DFT results

## TaS2 (tantalum disulfide), freestanding sheet
PBE+D3(BJ) results
formation energy per atom: -1.04 eV/atom

## monoclinic Pd2Co2GeSi3 (Pm)
DFT-PBEsol results
formation energy per atom: -0.58 eV/atom

## cubic cesium tin trichloride
DFT-PBEsol results
formation energy per atom: -1.49 eV/atom

## Janus SnSSe (P3m1)
PBE+D3(BJ) results
cell volume per atom: 24.0 A^3/atom

## GaTlSeTe, freestanding sheet, two layers, turned 180°, Te over a hollow
r²SCAN+D3(BJ) results
remark: doubtful
E_vac − EF: 4.69 eV

## tetragonal SnCs2GeBr6 (P4/mmm), 1 + 1 superlattice
PET-MAD-S 1.6 (machine-learned potential) results
formation energy per atom: -1.41 eV/atom

## Ga4PAsBiSb (Cm), 1 + 1 superlattice
rSCAN results
remark: doubtful: it includes the strain energy of another functional's geometry
formation energy per atom: -0.24 eV/atom

## rhombohedral tantalum tungsten nitride TaWN (R3m), 1 + 1 superlattice
PET-OMat-S (machine-learned potential) results
modulus of rigidity (Hill average): 69.25 GPa
Young's modulus E in the Hill approximation: 191.8 GPa
ω_max(Γ) of the simulation cell: 580.1 cm⁻¹